Calculated properties

compound	symmetry	case	functional	remark	result
cesium lead fluoride (CsPbF3)	R3c, #161	neutral F vacancy defect (Vac_F), 30-atom supercell, referenced to the pure elements	HSE06	doubtful: it includes the strain energy of another functional's geometry	formation energy 5.1 eV
Au5Pd6Fe	Cmmm, #65	-	PBEsol	-	density of states within about 0.4 eV of the Fermi level 0.722 states/eV per atom; spin polarisation near the Fermi level -27.83 %; shear modulus (Hill average) 50.10 GPa; Young's modulus (Hill average) 138.1 GPa; largest spin moment on one atom 3.386 μB; Poisson's ratio (Hill average) 0.379
Cs6Y6Zn6BiSe17	Amm2	-	LDA+U	-	theoretical widest gap near the Fermi level 1.585 eV; theoretical gap between filled and empty levels 0.000 eV
Al3IrHf2	R-3m, #166	-	OFR2	-	density of states within about 0.4 eV of the Fermi level 0.633 states/eV per atom
TaTi2(10-11)	P6/mmm, #191	6.8 Å thick layer	HSE06	doubtful: the cells may differ in a second way, such as a distortion that only some of them made, so their differences needn't come from the stated change	density of states within about 0.2 eV of the Fermi level 1.437 states/eV per atom
AuNb4SiC2(11-20)	P-6m2, #187	7.9 Å thick layer	BEEF-vdW	-	work function 4.2 eV
cation-ordered wurtzite WZn3N4	-	Bi substituting for Zn (Bi_Zn) (site 2 of 2), sublattice concentration 1/12	PBEsol	-	substitution energy 3.6 eV
Al2Ga4P3Sb3	P3m1, #156	Pb substituting for Ga (Pb_Ga) (site 2 of 4), sublattice concentration 1/12	PBEsol	doubtful	substitution energy 1.7 eV
In2BPAs2	Imm2	(100) surface, 7.6 Å film	v2-sregTM	-	ionization potential 4.5 eV
InAlSe2	Cc	neutral Ar interstitial, 32-atom cell, from the pure elements	HSE06	doubtful: it includes the strain energy of another functional's geometry	formation energy 1.9 eV
Al2Ga5P7	Cm, #8	-	DD-PBE0	-	theoretical widest gap near the Fermi level 2.212 eV; theoretical gap between filled and empty levels 2.212 eV
AlScGe(100)	Cmcm, #63	7.9 Å thick layer	r2SCAN	-	density of states within about 0.2 eV of the Fermi level 0.419 states/eV per atom
Zr2TiZn3	P4/mmm	(101) surface, 9.2 Å film	r2SCAN	-	density of states within about 0.2 eV of the Fermi level 0.969 states/eV per atom
GaRhSr2(11-20)	R3m, #160	4.3 Å thick layer	PBEsol	doubtful	density of states within about 0.2 eV of the Fermi level 0.677 states/eV per atom
BaAuIn2Ge	I4mm	(100) surface, 4.7 Å film	LDA	-	work function 3.9 eV
Ti4SiC2Sb(11-20)	P-6m2, #187	4.7 Å thick layer	SevenNet-0 (machine-learned potential)	-	surface energy 1.7 J/m2
In2La2TlRb3O8	C2/m, #12	-	MACE-MPA-0 (machine-learned potential)	-	bulk modulus 70 GPa
Hg2SeTe(100)	P-4m2, #115	6.7 Å thick layer	r2SCAN	-	surface energy 0.2 J/m2
Cu6CaSi2	P4/mmm, #123	-	r2SCAN	-	lattice constant a 4.041 Å; lattice constant c 7.734 Å
BeNaP(100)	P4/nmm, #129	5.6 Å thick layer	vdW-DF3-opt1	-	surface energy 0.8 J/m2
CmAs	-	(001)-oriented slab, approx. 12 Å thick, with Sn on the outermost Cm sites	HSE06	-	theoretical band gap 0.0 eV
BaNiRuGe2	I-4m2	-	r²SCAN-L	-	density of states within about 0.4 eV of the Fermi level 0.380 states/eV per atom
Zn10Cu2Mg	P-1, #2	Au substituting for Cu (Au_Cu) (site 2 of 2), sublattice concentration 1/4	r2SCAN	-	mean distance from the doped site to its 10 nearest neighbours 2.656 Å; change in volume per atom 2.403 %
IrPtCuAl	F-43m	Au substituting for Pt, 1 in 8	r2SCAN	-	lattice constant a 5.996 Å; mean distance from the doped site to its 8 nearest neighbours 2.622 Å; change in volume per atom 0.517 %